First-principles data

* wurtzite zinc oxide, defect pair of a Cu dopant on a Zn site and a F dopant on an O site, ground-state configuration in each charge state: DFT-HSE06 (remark: not checked against measurements) (+1/0) charge transition level above the VBM at -1.5% hydrostatic volume change 2.129 eV, (+1/0) charge transition level above the VBM at +1.5% hydrostatic volume change 2.125 eV, defect level E(+1/0) − Ev, (001) biaxial strain of +2% 2.179 eV, CTL (+1/0) from the valence band edge at -1% strain, [100] uniaxial loading, most favourable orientation 2.108 eV, CTL (+1/0) from the valence band edge at +1% strain, [100] uniaxial loading, most favourable orientation 2.128 eV
* wurtzite gallium nitride in P6_3mc, N vacancy, ground-state configuration in each charge state: DFT-HSE06 (remark: not checked against measurements) (+3/+1) charge transition level above the VBM at -1.5% hydrostatic volume change 0.249 eV, (+3/+1) charge transition level above the VBM at +1.5% hydrostatic volume change 0.490 eV, defect level E(+3/+1) − Ev, (001) biaxial strain of -2% 0.029 eV, defect level E(+3/+1) − Ev, (001) biaxial strain of +2% 0.559 eV, CTL (+3/+1) from the valence band edge at -1% strain, [100] uniaxial loading, most favourable orientation 0.279 eV, CTL (+3/+1) from the valence band edge at +1% strain, [100] uniaxial loading, most favourable orientation 0.393 eV